compound	symmetry	system	method	remark	E_f [eV]
rhombohedral SrCeN2	R-3m, No. 166	H_i[0] center, vs. pure elements, 28 atoms/cell	PBEsol	-	0.18
tetragonal HgZnSe2	P-4m2, No. 115	Hg_Se[0] center, vs. pure elements, 32 atoms/cell	r2SCAN+D3(BJ)-ATM	doubtful: it includes the strain energy of another functional's geometry	2.34